Simulation summary

Crystal, Symmetry, Method, Result
H₃C-Si-Si-H surface dimer (ε = +2%), -, PBE, destabilization energy from strain and crowding 0.09 eV per dimer; ionization potential (IP) 4.03 eV
monoclinic Ba₂GeS₄, "P2₁/m, #11", r2SCAN+rVV10, formation enthalpy -1.7 eV/atom
"SiC: 4H-SiC with 3 N added and 1 C removed, structure cfcb77", -, PBEsol, E − E_initial -1.53 eV
"Ru: the Ru(0001) surface with 1 Cu, 1 O and 1 H added, structure d7cd70", -, PBEsol, E − E_initial -0.74 eV